Calculated properties

According to r²SCAN on HSE06 geometries, the Sn-La pair (Sn_{Hf}–La_{Hf}) in monoclinic HfO2 (No. 14) (charge 0, spin 1/2, about C1 symmetry, nucleus: Hf with 7 O at 2.02 to 2.30 Å, 2.16 Å from the atom with the most spin) (remark: the isotropic part lacks core polarization) has an isotropic hyperfine coupling constant of ¹⁷⁷Hf of -10.6 MHz and an axial part (A∥ − A_iso)/2 of the ¹⁷⁷Hf hyperfine tensor of 1.06 MHz.